CaHf2N3 (space group P-3m1), (01-12) surface; r2SCAN; γ_surf: 1.4 J/m^2
YNi₂Zn₃(21-30) (space group P6/mmm), non-spin-polarized; PBEsol; γ_surf: 1.6 J/m^2
InGa3Ge2S2 (space group C2), (11-1) surface; r2SCAN; γ_surf: 0.6 J/m^2
ReAu₁₁Bi₆Sb₁₂Te₆(10-11) (space group P-3); r2SCAN; γ_surf: 0.4 J/m^2
TlAg₁₂Ga₅B₆O₂₄(010) (space group C2); r2SCAN; γ_surf: 1.1 J/m^2
Mg₂(O₂)Cl₂(0001) (space group P-3m1); r²SCAN+rVV10; γ_surf: 0.1 J/m^2
Sc₅Os₄In(110) (space group P4/m); r2SCAN; γ_surf: 2.0 J/m^2
HfZrFe₄Si₂(110) (space group P4/mmm), non-spin-polarized; PBEsol (remark: may be polar); γ_surf: 2.8 J/m^2
Mo₂SiO₆(310) (space group Pbcn); r2SCAN; γ_surf: 1.6 J/m^2
Pb₁₁GdSbTe₁₇(010) (space group P1); r²SCAN+rVV10; γ_surf: 0.4 J/m^2
CuV2O6 (space group P21/c), (100) surface; r2SCAN; γ_surf: 0.6 J/m^2
TaPd₂(013) (space group Immm); r2SCAN; γ_surf: 2.2 J/m^2